Calculated properties

## Ni2CoCr (P4/mmm), in the unit cell of CrCoPt2
DFT-PBEsol results
remark: doubtful
minimum optical phonon frequency ω_min at the Γ point (imaginary modes negative): 118.6 cm-1

## CuK4RbO2Se (P4/mmm)
r2SCAN+D4 results
ε(0): 7

## Ti5Zn (P-6m2), in the unit cell of MgTi5
DFT-PBEsol results
ρλ product along [001]: 30.17 10⁻¹⁶ Ω m²

## Mg3Cd3S4Te2 (P3m1)
PET-OMat-S (machine-learned potential) results
minimum optical phonon frequency ω_min at the Γ point (imaginary modes negative): 22.31 cm-1
mean κ_lat (T = 300 K): 4.412 W m⁻¹ K⁻¹
300 K lattice thermal conductivity (LTC) transverse to the c axis: 4.879 W m⁻¹ K⁻¹
c-axis phonon thermal conductivity κph at T = 300 K: 3.479 W m⁻¹ K⁻¹
lattice thermal conductivity (κxx + κyy + κzz)/3 at 300 K with one isotope per element: 4.518 W m⁻¹ K⁻¹

## Be4CdS4Se (R3m)
DFT-r2SCAN results
effective mass of electrons: 0.59 m_e

## Zn3Ru (Pmmm)
PBEsol+DMFT results
largest lasting magnetic moment of any d shell in the paramagnetic regime: 0.318 μB
largest instantaneous d-electron local moment: 1.424 μB
quasiparticle mass renormalization: 1.345

## ordered Si0.5Ge0.25Sn0.25 (Cm)
DFT-r2SCAN results
smallest first-neighbour distance of silicon: 2.365 Å
longest Si bond length in the first coordination shell: 2.578 Å

## Sr4N2HI (R-3m), in the unit cell of Ba4N2HI
PBE0+SOC results
calculated lowest direct bandgap: 3.186 eV